Simulation summary

| formula | system | method | remark | E_form,min + E_mig (long-range), charge +1 [eV] |
|---|---|---|---|---|
| interstitial H in amorphous InGaZnO4 (cooled at 3 K/ps) | mean over samples, Fermi level at the conduction band minimum, against ½H2 | HSE06 (relaxed in HSE06) | a learned potential made the glass; the activation energy is too high, to judge by measurements | 0.40 |